At the HSEsol+SOC level, a (100)-oriented Cs₂GeF₂Cl₄ surface [#139] (3.5 Å slab) shows a calculated band gap of 5.06 eV. At the GGA-PBEsol level, a neutral In-site vacancy (VIn) (site 3 of 5) in GaIn₅P₄Sb₂ [#156] (supercell of 36 atoms) (remark: doubtful) shows a net spin moment of the cell of 0.388 μB and a largest spin moment on one atom of 0.037 μB. At the GGA-PBEsol level, Al substituting for Si in Pt2Co2SiGe [P4mm] (1 in 4) shows a density of states within about 0.4 eV of the Fermi level of 0.984 states/eV per atom, a spin polarisation near the Fermi level of -17.83 %, a net spin moment of the cell of 1.766 μB and a largest spin moment on one atom of 0.309 μB. According to CAM-B3LYP, S substituting for O (SO) (next to 2 Nb) in NbKO₃ [#99] (site fraction 1/24) has a calculated widest gap near the Fermi level of 4.936 eV and a calculated gap between filled and empty levels of 4.936 eV. At the TM level, In₃Pt₂ [#164] shows a density of states within about 0.4 eV of the Fermi level of 0.253 states/eV per atom. At the HSE06 level, Ga substituting for Ge (GaGe) (site 6 of 8) in SnGe₈Si₃ [#1] (site fraction 1/16) shows a calculated widest gap near the Fermi level of 0.399 eV and a calculated gap between filled and empty levels of 0.000 eV. According to HSE06, a (112̄0)-oriented CuAg₆ surface [#148] (11.2 Å slab) has a calculated band gap of 0.00 eV. At the GGA-PBEsol level, Co₃Ti₂Sc [#123] shows a density of states within about 0.4 eV of the Fermi level of 1.013 states/eV per atom, a spin polarisation near the Fermi level of 0.25 % and a largest spin moment on one atom of 0.234 μB. At the PET-OMat-S (machine-learned potential) level, a (100)-oriented SnNiRhLaAs surface [#129] (4.3 Å slab) shows a surface energy of 0.83 J/m2. At the PBEsol+DMFT level, Mo₃TiS₇Te [#156] shows a largest lasting moment of a d shell in the paramagnet of 0.323 μB and a largest instantaneous moment of a d shell of 1.742 μB. According to HSE06, Ga₇PAs₂Sb₄ [#44] has a calculated widest gap near the Fermi level of 0.781 eV and a calculated gap between filled and empty levels of 0.781 eV. According to B1WC, MoWSSe₂Te [#156] has a calculated widest gap near the Fermi level of 0.346 eV and a calculated gap between filled and empty levels of 0.346 eV.